First-principles data

amorphous oxide with a metal composition of In:Ga:Zn = 4:2:3, In atom (bonded to 4 O at 1.99 to 2.12 Å), quenched structure 3, no defects by HSE06 on r2SCAN geometries (remark: such values missed their lab check, which had only other elements; a learned potential made the glass) -> ¹¹⁵In quadrupolar coupling constant C_Q -302 MHz
amorphous In-Ga-Zn oxide (In:Ga:Zn = 4:1:1), In atom (bonded to 4 O; 2.72 Å from the defect) at interstitial H (charge +1; as a hydroxyl; nearest metals In at 2.6 Å, In at 2.6 Å, In at 2.7 Å, In at 3.2 Å and In at 3.5 Å) by HSE06 on r2SCAN geometries (remark: such values missed their lab check, which had only other elements; a learned potential made the glass; the structure isn't a minimum in HSE06) -> ¹¹⁵In quadrupolar coupling constant C_Q 231 MHz
amorphous In-Zn oxide (In:Zn = 1:1), In atom (bonded to 5 O at 2.03 to 2.21 Å), defect-free, quenched sample 3 by r²SCAN (remark: such values missed their lab check, which had only other elements; a learned potential made the glass) -> ¹¹⁵In quadrupolar coupling constant C_Q -118 MHz, asymmetry parameter of the nuclear quadrupole interaction 0.23
In-Ga-O in the amorphous phase (In:Ga at. ratio 1:1), In atom (bonded to 6 O; 3.89 Å from the defect) at an O vacancy (charge 0; the missing O was bonded to 3 In and 1 Ga; nearest metals Ga at 1.8 Å, In at 1.8 Å, In at 2.2 Å, In at 2.5 Å and Ga at 3.3 Å) by r²SCAN (remark: such values missed their lab check, which had only other elements; a learned potential made the glass) -> ¹¹⁵In quadrupolar coupling constant C_Q -183 MHz, asymmetry parameter of the nuclear quadrupole interaction 0.32
amorphous InGaZnO4 of low density (5.24 g/cm³), In atom (bonded to 5 O; 3.33 Å from the defect) at an O vacancy holding one H (charge +1; as H on metal; the missing O was bonded to 1 In, 1 Ga and 1 Zn; nearest metals Zn at 1.8 Å, In at 2.0 Å, Ga at 2.8 Å, Zn at 3.0 Å and Zn at 3.3 Å) by HSE06 on r2SCAN geometries (remark: such values missed their lab check, which had only other elements; a learned potential made the glass; the structure isn't a minimum in HSE06) -> ¹¹⁵In quadrupolar coupling constant C_Q -178 MHz
amorphous oxide with a metal composition of In:Ga:Zn = 2:1:1, In atom (bonded to 5 O and 1 H; to 5 O without the defect; 2.14 Å from the defect) at interstitial H (charge -1; as H on metal; nearest metals Ga at 1.6 Å, In at 2.1 Å, Ga at 2.9 Å, Ga at 3.3 Å and Ga at 3.7 Å) by LAK on r2SCAN geometries (remark: such values missed their lab check, which had only other elements; a learned potential made the glass; usually not the lowest form at this charge; includes a lasting rearrangement of the glass) -> ¹¹⁵In quadrupolar coupling constant C_Q -185 MHz
amorphous oxide with a metal composition of In:Ga:Zn = 3:1:2, In atom (bonded to 5 O; 3.30 Å from the defect) at an O vacancy holding two H (charge 0; as two H on metals; the missing O was bonded to 4 In; nearest metals In at 1.9 Å, In at 2.2 Å, In at 2.4 Å, In at 2.4 Å and Ga at 3.4 Å) by r²SCAN (remark: such values missed their lab check, which had only other elements; a learned potential made the glass) -> ¹¹⁵In quadrupolar coupling constant C_Q -120 MHz, asymmetry parameter of the nuclear quadrupole interaction 0.85
amorphous oxide with a metal composition of In:Ga:Zn = 10:1:1, In atom (bonded to 5 O; 3.51 Å from the defect) at an O vacancy holding one H (charge -1; as H on metal; the missing O was bonded to 3 In; nearest metals Ga at 1.6 Å, In at 2.1 Å, In at 2.1 Å, In at 2.2 Å and In at 3.9 Å) by LAK on r2SCAN geometries (remark: such values missed their lab check, which had only other elements; a learned potential made the glass; it may ionize in a larger cell; metals trap two of the electrons, and in HSE06 such forms are almost never as stable as charge +1) -> ¹¹⁵In quadrupolar coupling constant C_Q 184 MHz
amorphous oxide with a metal composition of In:Ga:Zn = 1:1:2, In atom (bonded to 5 O at 2.08 to 2.27 Å), quenched structure 4, no defects by LAK on r2SCAN geometries (remark: such values missed their lab check, which had only other elements; a learned potential made the glass) -> ¹¹⁵In quadrupolar coupling constant C_Q -118 MHz
In-Ga-O in the amorphous phase (In:Ga at. ratio 3:1), In atom (bonded to 6 O at 2.07 to 2.65 Å), quenched structure 1, no defects by r²SCAN (remark: such values missed their lab check, which had only other elements; a learned potential made the glass) -> ¹¹⁵In quadrupolar coupling constant C_Q -223 MHz, asymmetry parameter of the nuclear quadrupole interaction 0.08
amorphous oxide with a metal composition of In:Ga:Zn = 3:2:1, In atom (bonded to 4 O at 1.99 to 2.17 Å), quenched structure 2, no defects by HSE06 on r2SCAN geometries (remark: such values missed their lab check, which had only other elements; a learned potential made the glass) -> ¹¹⁵In quadrupolar coupling constant C_Q -365 MHz
amorphous oxide with a metal composition of In:Ga:Zn = 2:1:2, In atom (bonded to 6 O; to 5 O without the defect; 3.90 Å from the defect) at an O vacancy holding two H (charge 0; as two H on metals; the missing O was bonded to 2 In, 1 Ga and 1 Zn; nearest metals Zn at 1.9 Å, In at 2.2 Å, Ga at 2.3 Å, In at 2.6 Å and Zn at 3.1 Å) by LAK on r2SCAN geometries (remark: such values missed their lab check, which had only other elements; a learned potential made the glass; includes a lasting rearrangement of the glass) -> ¹¹⁵In quadrupolar coupling constant C_Q 199 MHz